Compound, Symmetry, Case, Theory, Remark, Result
"Pt2Si(101)/Cu(100) stack, coincidence cell 4", -, -, r²SCAN+rVV10, -, work of separation 2.90 J/m²; shortest distance across 2.41 Å; contact potential 0.319 eV
"Pt(100)/LaPt2(111) stack, coincidence cell 4", -, -, r²SCAN+rVV10, -, work of separation 4.41 J/m²; shortest distance across 2.67 Å; contact potential 2.38 eV
"AlP/InGaP (25% In) interface, coherently strained to (001)-oriented In0.25Ga0.75P", -, -, HSE06 with spin–orbit coupling, -, electron barrier from the first layer into the second 0.632 eV; hole barrier from the first layer into the second -0.536 eV; theoretical first layer's gap 2.09 eV; theoretical second layer's gap 2.18 eV
Nb5Al2C3, R-3m, (01-15) surface, r2SCAN meta-GGA, -, surface energy 2.3 J/m²
defect chalcopyrite ZnGa2Te4(101) slab, -, -, r²SCAN+rVV10, -, surface energy 0.5 J/m²
"ZnCdSe (18.75% Zn)/Hg0.625Cd0.1875Mg0.1875S0.875Se0.125 interface, coherently strained to (001)-oriented InP", -, -, HSE06 with spin–orbit coupling, -, electron barrier from the first layer into the second -0.487 eV; hole barrier from the first layer into the second 0.253 eV; theoretical first layer's gap 1.46 eV; theoretical second layer's gap 1.22 eV
In(101) on KCl(001) (rock salt structure), -, -, r²SCAN+rVV10, -, spacing 3.52 Å
WN(10-10)/TaN(10-10) [P-6m2] stack, -, -, r²SCAN+rVV10, -, work of separation 3.50 J/m²; shortest distance across 2.14 Å; contact potential -0.372 eV
YNiBi(110)/ZnSnSb2(110) stack, -, -, r²SCAN+rVV10 with HSE06 band edges, -, valence offset (film less substrate) 0.371 eV; conduction offset (film less substrate) 0.228 eV
"CaIn2P2(0001)/GaAs(111)B stack, coincidence cell 2", -, -, r²SCAN+rVV10 with HSE06 band edges, -, valence offset (film less substrate) 0.358 eV; conduction offset (film less substrate) 0.193 eV
ZrSSe on Mo0.5W0.5Se2, -, -, r²SCAN+rVV10 with HSE06 band edges, -, electron barrier from the lower sheet into the upper -1.21 eV
vertical In2Se3-tet/MoSe2 heterostructure of monolayers, -, -, r²SCAN+rVV10 with HSE06 band edges, -, electron barrier from the lower sheet into the upper -0.164 eV
Bi(0001)/NbN(001) (rock salt type) interface, -, -, r²SCAN+rVV10, -, work of separation 0.880 J/m²; work of adhesion (at most twice the metal's surface energy) 0.622 J/m²; contact angle 0 degrees; spacing 2.83 Å
P4/nmm PrOI(001) on P63/mmc MoSe2(0001), -, -, r²SCAN+rVV10, -, work of separation 0.254 J/m²; shortest distance across 3.87 Å; interface dipole -0.119 eV
Fm-3m YN(100) on Fd-3m Si(100), -, -, r²SCAN+rVV10 with HSE06 band edges, -, valence offset (film less substrate) -0.831 eV; conduction offset (film less substrate) -0.882 eV
ZrAl3(001)/CaF2(111) interface, -, -, r²SCAN+rVV10 with HSE06 band edges, this method failed a lab check: a barrier's change between two metals on one substrate, electron barrier 2.48 eV; hole barrier 7.01 eV
TaMoN(001)/SiC2N4(100) stack, -, -, r²SCAN+rVV10, -, shortest distance across 2.24 Å
Cu(100)/SrS2(112) stack, -, -, r²SCAN+rVV10, this method failed a lab check: work of separation, work of separation 1.37 J/m²
vertical WS2/CdPSe3 heterostructure of monolayers, -, -, HSE06 with r²SCAN's spin-orbit shift, -, theoretical lower sheet's gap 2.37 eV; theoretical upper sheet's gap 2.04 eV
AlTi4N3(0001)/InAs(111)A stack, -, -, r²SCAN+rVV10, this method failed a lab check: work of separation, work of separation 3.25 J/m²
monoclinic Al2O3(100)/Al4CO4(010) stack, -, -, r²SCAN+rVV10, -, work of separation 0.763 J/m²; shortest distance across 1.98 Å; interface dipole -0.569 eV
Ag(100)/BaS(100) interface, -, -, r²SCAN+rVV10 with HSE06 band edges, this method failed a lab check: a barrier's change between two metals on one substrate, electron barrier 0.772 eV; hole barrier 2.29 eV
Cr(100)/tetragonal GeO2(100) stack, -, -, r²SCAN+rVV10, this method failed a lab check: work of separation, work of separation 3.53 J/m²
Sc6SeO12, No. 148, -, DD-RSH-CAM with spin-orbit coupling, -, theoretical excess of the least direct gap over the band gap by DD-RSH-CAM 0.00 eV